Simulation summary

formula & space group & case & theory & remark & result \\
\hline
CoSi & P213 & randomly placed Si vacancies, 6.2 per 100 lattice sites, or 12% of the Si sites, begun with parallel moments & DFT (PBEsol) & not fully relaxed & shortest distance from Si to the nearest Si 2.58 Å; shortest distance from Si to the nearest Co 2.19 Å; shortest distance from Co to the nearest Co 2.41 Å \\
clean (110) surface of molybdenum & - & band of the Mo-C stretch of CH3 bonded to In and Mo (one mode per cell) at the reacting site after the step InMe3 → InMe2* + Me*, 1.1 nm² cell & DFT (PBEsol) & such values missed their lab check in r2SCAN+rVV10; the product may have lower forms & harmonic wavenumber 406 cm-1 \\
α-aluminum oxide & R-3c & $\mathrm{Os_{Al}}$ center, in its lowest form at each charge & DD-r2SCAN & not checked against measurements & relaxation volume (charge 0) 7.7 Å³ \\
Si on C's site near the interface of SiO2 on 4H-SiC(1-100) & - & 0.7 Å into the 4H-SiC from interface 1, at a site bonded to 4 Si & hybrid DFT (HSE06) & one site in one model; includes a wider rearrangement of the stack; this method missed its lab check & transition level above valence band of 4H-SiC (+2/+1) 0.65 eV; transition level below conduction band of 4H-SiC (+2/+1) 2.49 eV; transition level above valence band of amorphous SiO2 (+2/+1) 2.80 eV; transition level below conduction band of amorphous SiO2 (+2/+1) 4.68 eV \\
homogeneous gas reaction in which ReF₆ and AlCl₃ swap ligands to yield ReClF₅ and AlCl₂F & - & - & PW6B95-D3(BJ)//ωB97X-D3(BJ) & not checked against measurements; strong spin-orbit coupling is left out & transition-state enthalpy at 298 K (relative to the separated reactants, doublet path, step 1 of 2) -7.4 kJ/mol \\
HfZrO4 & Pc & W on Hf's site next to a vacancy of Hf, polar orthorhombic phase, Hf and Zr in alternate (001) planes, charge -1, spin 1/2, about C1 symmetry, nucleus: Zr with 7 O at 2.01 to 2.28 Å, 2.15 Å from the atom with the most spin & hybrid DFT (HSE06) & this charge is never the stable one; the isotropic part is numerically unsure by about 3 MHz; the isotropic part lacks core polarization & principal ⁹¹Zr hyperfine value (smallest in size) 9.31 MHz; principal ⁹¹Zr hyperfine value (middle in size) 12.1 MHz; principal ⁹¹Zr hyperfine value (largest in size) 13.1 MHz \\
amorphous In-Zn oxide (In:Zn = 5:1) & - & O atom (bonded to 3 In at 2.03 to 2.12 Å), defect-free, quenched sample 7 & LAK on r2SCAN geometries & such values missed their lab check; a learned potential made the glass & quadrupole coupling C_Q of ¹⁷O 4.31 MHz \\
(110) face of bare tungsten & - & ordered monolayer of the carboxylic acid C12H22O2 (R-COOH → RCOO* + ½ H2, R = undec-10-enyl), 4.04 molecules per nm², 2 per cell & BEEF-vdW on rev-vdW-DF2 geometries & this kind of calculation missed its lab check; such changes were mostly too negative; a carboxylate has bent over, and binds through its carbon too & change in work function on coating -1.22 eV \\
SiH$_{3}$CH$_{3}$* → SiH$_{2}$CH$_{3}$* + H* on Si-terminated C54-TiSi$_{2}$(111) with preadsorbed N(CH$_{3}$)$_{2}$ at 3.7 nm⁻² & - & 1.36 nm² cell & RPBE//rev-vdW-DF2 & not checked against measurements & reaction energy (each species adsorbed separately) 0.56 eV \\
wurtzite AlN & P63mc & interstitial Ti, charge +2, 2 unpaired electrons, no free-carrier scattering, 1e20 defects/cm³, averaged over directions & PBEsol (partly with r2SCAN force constants) + T-matrix and Boltzmann transport & the same calculation in r2SCAN missed its lab check on dopants that give free carriers; the defect's scattering is probably a little low; leaves out scattering by the defect's spin or reorientation & lattice thermal conductivity at 300 K (free paths limited by boundaries to 20 nm) 24.2 W/(m K); lattice thermal conductivity at 300 K (free paths limited by boundaries to 100 nm) 47.1 W/(m K); lattice thermal conductivity at 300 K (free paths limited by boundaries to 1000 nm) 80.8 W/(m K) \\
(0001) face of bare rhenium & - & ordered monolayer of the phosphonic acid C12H27O3P (R-PO(OH)2 → RPO3H* + ½ H2, R = dodecyl), 5.08 molecules per nm², 1 per cell & rev-vdW-DF2 & not checked against measurements & reaction energy per molecule (from the uncoated surface and the gas, negative if favourable) -3.21 eV; reaction energy per area (from the uncoated surface and the gas, negative if favourable) -16.3 eV/nm²; work function of the uncoated surface 5.29 eV \\
AlH(CH$_{3}$)$_{2}$(ads) on Al$_{3}$Sc(111) (Al/Sc-terminated, precovered with Cp at 3.0 × 10¹⁴ cm⁻²) & - & 2.03 nm² cell & optB88-vdW//rev-vdW-DF2 & the same calculation in rev-vdW-DF2 missed its lab check on clean surfaces; the surface itself rearranges; an adsorbed state may be short-lived; may include a further rebuilding of the surface; the clean surface's cell may differ in width & change in adsorption energy from the clean surface (positive if weaker) 0.18 eV \\